First-principles data

Crystal, Symmetry, System, Functional, Remark, Substitution energy [eV]
AgFeZr2F11, C2/m, "hafnium substitutional on zirconium (HfZr), substitution level 1/4", r²SCAN+rVV10, -, -0.2
Mg2PN3, Cmc21, "Ir substituting for Mg, 1 in 12", PBEsol, -, 5.5
PdAgF6, P-1, "oxygen substitutional on fluorine (OF) (site 1 of 6), substitution level 1/36", r²SCAN+rVV10, doubtful: it includes the strain energy of another functional's geometry, 2.1
In3AlSb4, Cm, "bismuth substitutional on antimony (BiSb) (site 6 of 8), substitution level 1/16", PBEsol, doubtful: it relaxed to a cell whose proportions differ from the given one's by over 8%, 0.3
Y2HfIr3, P4/mmm, "platinum substitutional on iridium (PtIr) (12-fold site), substitution level 1/27", PBEsol, -, -0.7
Sn3Te2S2, P-1, "antimony substitutional on tellurium (SbTe), substitution level 1/10", r²SCAN, -, 0.7
Hf6RuGa2, P-62m, "germanium substitutional on gallium (GeGa), substitution level 1/6", HSE06, -, -0.6
Sc6Ag5Bi, C2/m, "lutetium substitutional on scandium (LuSc) (next to 6 Ag, 2 Bi and 6 Sc), substitution level 1/12", r²SCAN, -, 0.0
Sr4Au3Bi, I4/mmm, "palladium substitutional on gold (PdAu) (site 1 of 2), substitution level 1/15", PET-OMat-S (machine-learned potential), -, 0.6
gahnite (zinc aluminate), -, "iridium substitutional on aluminum (IrAl), substitution level 1/8", PBEsol, -, 6.8
AgCu2TiS4, I-42m, "chlorine substitutional on sulfur (ClS), substitution level 1/16", PET-OMat-S (machine-learned potential), -, -1.2
Ti10Sn7, P-31m, "zirconium substitutional on titanium (ZrTi) (14-fold site), substitution level 1/20", PBEsol, -, -0.1